In-Ga-O in the amorphous phase (In:Ga at. ratio 1:5), O atom (bonded to 1 In and 2 Ga; 2.66 Å from the defect) at an O vacancy holding one H (charge +1; as H on metal; the missing O was bonded to 3 Ga; nearest metals Ga at 1.9 Å, Ga at 2.2 Å, Ga at 2.5 Å, Ga at 3.4 Å and Ga at 3.4 Å)
functional: HSE06 on r2SCAN geometries
remark: such values missed their lab check; a learned potential made the glass; includes a lasting rearrangement of the glass
nuclear quadrupole coupling constant C_Q of ¹⁷O: 5.45 MHz

amorphous phase of In-Ga-Zn-O with 2:3:1 cation stoichiometry, O atom (bonded to 2 In and 1 Ga at 1.81 to 2.12 Å), non-defective cell, melt-quench realization 4
functional: HSE06 on r2SCAN geometries
remark: such values missed their lab check; a learned potential made the glass
nuclear quadrupole coupling constant C_Q of ¹⁷O: 4.71 MHz

a-InGaZnO4 model prepared by cooling at 270 K/ps, O atom (bonded to 1 In and 2 Ga; 3.31 Å from the defect) at an O vacancy with one H 2.7 Å away (charge -1; as H on metal; the missing O was bonded to 1 In, 1 Ga and 1 Zn; the metals nearest to the vacant site are In at 1.3 Å, Ga at 1.6 Å, Zn at 2.7 Å, In at 3.1 Å and Ga at 3.4 Å)
functional: HSE06 on r2SCAN geometries
remark: such values missed their lab check; a learned potential made the glass; metals trap two of the electrons, and in HSE06 such forms are almost never as stable as charge +1
nuclear quadrupole coupling constant C_Q of ¹⁷O: 4.80 MHz

In-Ga-O in the amorphous phase (In:Ga at. ratio 1:2), O atom (bonded to 2 In and 1 Ga; 3.00 Å from the defect) at an O vacancy (charge 0; the missing O was bonded to 1 In and 2 Ga; nearest metals Ga at 1.2 Å, In at 2.2 Å, Ga at 2.6 Å, Ga at 2.8 Å and Ga at 3.5 Å)
functional: r²SCAN
remark: such values missed their lab check; a learned potential made the glass
nuclear quadrupole coupling constant C_Q of ¹⁷O: 4.40 MHz
quadrupolar asymmetry: 0.44

amorphous Ga-Zn oxide (Ga:Zn = 5:1), O atom (bonded to 3 Ga; 3.57 Å from the defect) at interstitial H (charge +1; as a hydroxyl; nearest metals Ga at 2.3 Å, Ga at 2.4 Å, Ga at 2.6 Å, Zn at 2.6 Å and Ga at 3.1 Å)
functional: LAK on r2SCAN geometries
remark: such values missed their lab check; a learned potential made the glass
nuclear quadrupole coupling constant C_Q of ¹⁷O: 5.58 MHz